Simulation summary

Within HSE, tetragonal Al2CuNiRu (I4mm, #107) (+2.4% [110] uniaxial strain) is found to have a mean density of states in a window of roughly ±0.2 eV centred on E_F of 0.279 states/eV per atom.
LaOs2Al2B (P4/mmm) was studied in PBEsol+SOC, where its mean density of states in a window of roughly ±0.2 eV centred on E_F equals 0.361 states/eV per atom.
trigonal Al3PtZr2 (P3m1, #156) (lattice fixed to that of Ti2PtAl3) was studied in BLYP, where its mean density of states in a window of roughly ±0.2 eV centred on E_F equals 0.813 states/eV per atom.
TaRh (P4/nmm) was studied in r²SCAN, where its mean density of states in a window of roughly ±0.2 eV centred on E_F equals 0.858 states/eV per atom and its Fermi-surface average of v_F equals 3.874 10⁵ m/s.